- Li$_{4}$Sr$_{3}$Si$_{2}$N$_{6}$ (C2/m), P$_\text{N}$ defect (7-fold site), 1 of 18 replaced: DFT-HSE06 theoretical widest gap near the Fermi level 3.101 eV, theoretical gap between filled and empty levels 3.101 eV
- Zr$_{2}$WVC$_{4}$ (R3m), (11-20) surface plane, 4.7 Å thick film: DFT-HSE06 theoretical band gap 0.00 eV